First-principles data

HSE06 gives the (001) surface of NaCuZrTe3 [Pnma] (10.8 Å film) a calculated band-gap energy of 0.89 eV.